Calculated properties

At the HSE06, as a correction to r2SCAN+rVV10 level, the chalcopyrite ZnGeP2 (110) surface shows a HSE06 ionisation potential (IP) for the lowest-energy facet of 5.66 eV and an EA (HSE06) of 3.78 eV. Experiment gives ZnGeP2 (I-42d) an electron affinity of 3.5 eV.

According to HSE06, as a correction to r2SCAN+rVV10, the SrGe7N10 (010) surface in Pc, No. 7 (remark: a learned potential puts a cut that couldn't be used 0.29 J/m² lower) has a HSE06 ionisation potential (IP) for the lowest-energy facet of 6.23 eV and an EA (HSE06) of 2.46 eV.

At the HSE06, as a correction to r2SCAN+rVV10 level, the (312) surface of cadmium zinc sulfide CdZn4S5 in I-4, No. 82 shows a HSE06 ionisation potential (IP) for the lowest-energy facet of 6.74 eV and an EA (HSE06) of 3.61 eV.

At the HSE06, as a correction to r2SCAN level, the (11-20) surface of barium tantalum oxide Ba4Ta2O9 in P321, No. 150 (remark: from the mean of two faces 0.3 eV apart; about 2.1 eV more on a face of like energy) shows a HSE06 ionisation potential (IP) for the lowest-energy facet of 4.66 eV and an EA (HSE06) of -1.04 eV.